Task: estimate the transition-state theory on optB88-vdW//r2SCAN+rVV10 result for the reaction MoOCl4 → MoOCl3* + Cl* on amorphous Al2O3 with 7.2 OH per 100 Å² of surface (supercell area 1.11 nm², p_gas = 10 Pa) (remark: r2SCAN+rVV10 missed its lab check on sticking probabilities; includes a surface proton's move; one patch of a glass that a learned potential made; the saddle may be that of another motion; the slab has a lower form; with estimated vibrations).
Answer: log10 k_fwd (k_fwd in s⁻¹, adsorbed reactant) at 250 °C 2.4

Task: estimate the r2SCAN-D4//ωB97X-D3(BJ) result for the gas-phase dissociation SiPhCl2 → SiCl2 + Ph (remark: not checked against measurements).
Answer: BDE at 0 K 2.55 eV

Q: What does harmonic transition-state theory on rev-vdW-DF2 give for loss of a C atom from COH* to the Rh(211) surface, leaving OH* + C* (remark: this method missed its lab check on barriers)?
A: The log10 kf(200 °C) in s⁻¹ is 3.1, the log10 kf(300 °C) in s⁻¹ is 4.7, the log10 kf(400 °C) in s⁻¹ is 5.9 and the log10 of the reverse rate constant in s⁻¹ at 300 °C, per site at unit coverages is 0.1.

Q: What does LAK on r2SCAN geometries give for an O atom (bonded to 1 In, 1 Ga and 1 Zn; 3.72 Å from the defect) at interstitial H (charge +1; as a hydroxyl; nearest metals Zn at 2.5 Å, In at 2.7 Å, Ga at 3.2 Å, Ga at 3.4 Å and Zn at 3.5 Å) in low-density a-InGaZnO4 (ρ = 5.24 g/cm³) (remark: such values missed their lab check; a learned potential made the glass)?
A: The C_Q(¹⁷O) is 2.72 MHz.

Task: estimate the HSE06 (relaxed in HSE06) result for amorphous indium zinc oxide (In:Zn = 1:5 in atomic ratio) with interstitial chlorine (at a site where it rests at charge -1 as a chloride ion, with Cl bonded to Zn at 2.45 Å, Zn at 2.46 Å, Zn at 2.51 Å, In at 2.73 Å, Fermi level at the conduction band minimum, against ½Cl2) (remark: a learned potential made the glass; not checked against measurements; one site in one model).
Answer: defect formation energy E^f[X^q] for q = -1 -0.53 eV

Task: estimate the r2SCAN+rVV10//rev-vdW-DF2 result for SiF-covered Si-terminated NbSi2(10-12) (lateral cell area: 1.53 nm²) (remark: not checked against measurements; the surface itself rearranges).
Answer: Ē_f per adsorbate (θ = 5.9 nm⁻², zero of energy: HF(g), SiH4(g), H2(g)) -1.73 eV

Q: What does PBE0-D3(BJ)//ωB97X-D3(BJ) give for the gas-phase dissociation ZnMe(OPh) → ZnMe + OPh (remark: not checked against measurements)?
A: The BDE at 0 K is 3.04 eV.

Task: estimate the r2SCAN with HSE06 band edges result for interstitial Ar in B-Ta2O5 (space group C2/c) (remark: a lower state may be missing; the carriers may be the host's own; the guest may have taken a host atom's site; a further charge may be stable).
Answer: maximum stable charge state 3 e

Task: estimate the r2SCAN+rVV10//rev-vdW-DF2 result for the reaction Ti(N(CH3)2)2* → Ti(N(CH3)2)* + N(CH3)2* on N/Ti-terminated TiN(100) (remark: this method puts whole depositions too far uphill).
Answer: ΔEr (each adsorbed species calculated separately) 1.63 eV

Q: What does r2SCAN with HSE06 band edges give for a Zr substitutional on B in cubic BN (remark: not converged with the cell's size; this method missed its lab check on levels)?
A: The zero-phonon transition energy for hole capture by the q = 0 defect is 4.87 eV, the dFC (hole capture, initial charge state 0) is 0.55 eV, the mean energy of the phonons coupled to hole capture by a centre of charge 0 is 108 meV, the Huang–Rhys factor S (lower bound, hole capture, q = 0) is 5.1, the ΔEb (classical, nonradiative hole capture, q = 0) is 8.46 eV and the spectral width of the emission at T = 300 K (h⁺ capture, initial q = 0) is 0.58 eV.

Q: What does DFT (r2SCAN) give for amorphous TaN with one Ta atom replaced by K (arithmetic mean over sites) (remark: not checked against measurements; a learned potential made the glass; some hops differ from the host atom's; some hops don't start from their lowest state; only 2 sites gave a value; sites were chosen for an easy hop of the host's atom)?
A: The solute–vacancy binding energy for an adjacent Ta vacancy (positive = attraction) is 1.56 eV.

Task: estimate the RPBE ΔSCF on r2SCAN+rVV10 geometries result for a C atom (in CH3; bonded to 3 H, and to 3 Ru of the surface) of reacted SiMe3F (split into C2H6FSi (on Ru) and CH3 (on Ru)) on clean Ru(0001) (adsorption density 0.99 nm⁻²) (remark: its lab check passed, but had no case like this; other products may be lower).
Answer: C 1s binding energy (referenced to the Fermi level, calibrated to one measured line) 284.59 eV

Task: estimate the rev-vdW-DF2//r2SCAN+rVV10 result for 3-hexyne adsorbed on Si(100)-(2×1), with one Cl on each dimer atom (coverage 0.85 per nm², reacted: C6H10Cl (with Cl from the surface, on Si)) (remark: not checked against measurements; other products may be lower).
Answer: reactive adsorption energy relative to the gas-phase molecule (negative = exothermic) -0.46 eV

Q: What does DFT (PBEsol) give for KCu4Sb2 (space group R-3m) (r2SCAN structure)?
A: The ballistic conductance per unit area across the (0001) plane is 0.0294 ×10¹⁵ S/m², the ballistic conductance per unit area across the (10-10) plane is 0.441 ×10¹⁵ S/m², the ballistic conductance per unit area across the (11-20) plane is 0.421 ×10¹⁵ S/m² and the ballistic conductance per unit area across the (10-11) plane is 0.437 ×10¹⁵ S/m².

Task: estimate the DFT (r2SCAN) result for the 12 Zn atoms in amorphous In-Zn-O with In:Zn = 5:1 (quenched structure 1, no defects) (remark: not checked against measurements; a learned potential made the glass).
Answer: mean initial-state Zn 1s BE shift of the 8 atoms with 4 O nearest neighbors (vs. the overall Zn mean) 0.07 eV and mean initial-state Zn 1s BE shift of the 4 atoms with 5 O nearest neighbors (vs. the overall Zn mean) -0.13 eV

Q: What does DFT (PBEsol) give for undoped tetragonal ZrO2 (P42/nmc) with charge-uncompensated vacancies on 1.56% of O sites (in-plane lattice fixed to that of the (111)-oriented polar phase under +2% biaxial strain, own lowest-energy orientation, Zr32O63 supercell) (remark: not checked against measurements)?
A: The shortest lattice parameter of the pseudocubic cell is 5.102 Å, the intermediate pseudocubic lattice constant is 5.102 Å and the longest cell edge in the pseudocubic setting is 5.220 Å.

Q: What does r2SCAN-D4//ωB97X-D3(BJ) give for gaseous SiFCl (name: chlorofluorosilylene) (remark: not checked against measurements)?
A: The electron affinity at the fixed neutral geometry is 0.72 eV and the anion vertical detachment energy is 1.15 eV.

Task: estimate the r2SCAN+rVV10 result for a C atom (in a molecule with no bond to the surface; bonded to H and 2 C; one of 2 alike) of intact adsorbed pyrrole on α-cristobalite SiO2(101) surface with 4.9 single silanol groups per nm² (adsorption density 0.61 nm⁻²).
Answer: C–H bond length 1.08 Å, lower end of the C–C bond-length range 1.38 Å, longest C–C bond length 1.42 Å and height above the topmost non-hydrogen atom of the adsorbate-free surface 2.8 Å

Task: estimate the B3LYP-D4/C-PCM with 12 explicit outer waters result for [Zr(C10H12N2O8)(H2O)2]⁰(aq) (dodecahedral, singlet, ligand bound by 2 amine N and 4 carboxyl O; ligand, in any protonation state: ethylenediaminetetraacetate).
Answer: dav(Zr–O_carboxyl) 2.145 Å, avg. d(Zr–N_amine) 2.478 Å, Zr–water bond distance (avg.) 2.280 Å, total number of HBs donated to the outer solvating waters 4 and number of H-bonds accepted by the solute from the outer waters 9

Q: What does ωB97M(2) with measured sublimation enthalpies and rev-vdW-DF2's formation energy of the solid give for the reaction TiF4(g) + 4 SiH2I2(g) → TiSi2(s) + 2 SiF2(g) + 4 H2(g) + 4 I2(g) (remark: the same calculation in ωB97M-V missed its lab check)?
A: The enthalpy of reaction at 298 K is 6.83 eV.

Q: What does DFT (r2SCAN) give for the recoil ejection of SiF from the surface of β-Si3N4(0001) with 6.0 F and 6.0 NH per nm² (kick 25° from the outward normal at a random open azimuth to the group SiF as a whole, which has 3 Si-N bonds to the surface and whose Si lies 1.28 Å below the highest atom, 1.50 nm² cell at 0 K) (remark: on a coarse k-mesh that may miss the band edges)?
A: The calculated band-gap energy of the slab before the impulse is applied is 4.95 eV.

Q: What does DD-r2SCAN give for B on Al's site next to B on Al's site in wurtzite AlN (space group P63mc) (in its lowest form at each charge) (remark: not checked against measurements)?
A: The defect relaxation volume in charge state +1 at EF = E_VBM is -14.4 Å^3, the relaxation volume ΔV_rel of the +1 charge state, Fermi energy at the conduction band edge is -7.3 Å^3, the dΔE_f/dε for (001) in-plane biaxial strain (positive in tension), q = +1, εF = 0 at the VBM is 360 meV/%, the minimum ∂E_form/∂ε over orientations, uniaxial tension along [100] with lateral relaxation, charge state +1, Fermi level at Ev is 71 meV/% and the upper limit over orientations of the formation energy vs. tensile strain slope, uniaxial stress along [100], charge +1, Fermi energy at the valence band edge is 195 meV/%.

Task: estimate the harmonic transition-state theory on r2SCAN+rVV10//rev-vdW-DF2 result for the reaction MoH2Cp2* → MoH2(cyclo[CCHCHCHCH])(Cp)* + H* on Mo(110) precovered with 11.4 O per nm² (lateral cell area: 1.75 nm²) (remark: the same calculation in rev-vdW-DF2 missed its lab check on clean surfaces' barriers; the layer has a lower arrangement that the search missed; the barrier may be far too high, as the path may not begin at the reactant's lowest pose; the layer rearranges into a higher form than its reference, and a lower one may exist; may be too fast, as any rise to the separated fragments isn't counted).
Answer: log10 kf(200 °C) in s⁻¹ -1.0, log10 kf(300 °C) in s⁻¹ 1.7, log10 kf(400 °C) in s⁻¹ 3.7 and common logarithm of the reaction probability per surface collision from the gas phase at 300 °C, layer blocking not included 0.0

Q: What does rev-vdW-DF2 give for IrCl* on Al/Ir-terminated IrAl(110)?
A: The q_Bader(ads) is -1.20 e, the ΔWF on adsorption, 1.02 nm² per adsorbate is 0.42 eV and the top harmonic vibrational frequency of the adsorbed species is 380 cm-1.

Q: What does B2GP-PLYP-D3(BJ)//ωB97X-D3(BJ) give for the gas-phase ion-pair formation e⁻ + Ga(O)Me → GaMe⁺ + O⁻ + e⁻ (remark: not checked against measurements)?
A: The thermochemical reaction threshold ΔE(0 K) is 10.86 eV.

Q: What does RPBE//rev-vdW-DF2 give for SiH3Cl adsorbed on Si-terminated tetragonal MoSi2(112) precovered with 12.1 O per nm² (1.24 nm² cell) (remark: the same calculation in rev-vdW-DF2 missed its lab check on clean surfaces; the surface itself rearranges; the layer has a lower arrangement that the search missed; may include a further rebuilding of the surface; it binds differently on the clean surface)?
A: The shift in adsorption energy vs. the clean surface (positive if weaker) is -0.05 eV.

Task: estimate the DFT (r2SCAN) result for the monoclinic P21/c phase of Hf0.5Zr0.5O2 with 1.56% uncompensated vacancies on the O sublattice (epitaxially strained to the (001) plane of the polar phase at -2% biaxial strain, in its own lowest-energy orientation, single Hf16Zr16O63 SQS) (remark: not checked against measurements).
Answer: shortest lattice parameter of the pseudocubic cell 4.951 Å, intermediate pseudocubic lattice constant 5.158 Å and longest cell edge in the pseudocubic setting 5.371 Å

Task: estimate the r2SCAN+rVV10 result for PCl3 adsorbate on a clean NiSi(010) substrate, space group Pnma (No. 62, standard setting), b shortest (molecular adsorption, coverage 0.89 nm⁻²) (remark: the thin slab distorts; the surface is metastable, as it has a lower form; at best metastable, as a reacted form is lower in r2SCAN+rVV10).
Answer: total Bader charge summed over the adsorbate atoms, net of nuclear charge -1.02 e and adsorption-induced work function change 0.27 eV

Q: What does r2SCAN-D4//ωB97X-D3(BJ) give for the gas-phase silylation ZnCl2 + SiH4 → Zn(SiH3)Cl + HCl (remark: not checked against measurements)?
A: The Δ‡H at 298 K (singlet PES, referenced to separated reactants) is 125.8 kJ mol⁻¹.

Q: What does DFT (r2SCAN) give for In-doped ZnO (P63mc, 2.08% of Zn sites substituted, 8.8×10²⁰ cm⁻³) (neutral dopants in a periodic supercell, undoped r2SCAN lattice parameters, without SOC) (remark: not checked against measurements)?
A: The impurity scattering potential for electrons (rms matrix element times cell volume) at q = 0.60 Å⁻¹ and 1.05 eV from the conduction band edge is 100 eV Å³.

Q: What does ωB97X-D3(BJ) give for gaseous RhMe(CO)2 (name: dicarbonyl(methyl)rhodium)?
A: The Hirshfeld charge of the rhodium atom is 0.27 e, the Hirshfeld fragment charge of the CH3 ligand is -0.19 e, the minimum Hirshfeld charge on a single CO ligand is -0.05 e and the maximum Hirshfeld ligand charge q_max(CO) is -0.04 e.

Q: What does LAK on r2SCAN geometries give for a Zn atom (bonded to 4 O; 3.71 Å from the defect) at interstitial H (charge -1; as a hydroxyl; nearest metals Ga at 2.5 Å, Ga at 2.6 Å, Ga at 2.9 Å, Ga at 3.0 Å and Zn at 3.2 Å) in In-Ga-Zn oxide (amorphous, 1:2:1 metal atomic ratio) (remark: such values missed their lab check; a learned potential made the glass; metals trap two of the electrons, and in HSE06 such forms are almost never as stable as charge +1)?
A: The electric quadrupole interaction constant C_Q(⁶⁷Zn) is 16.6 MHz.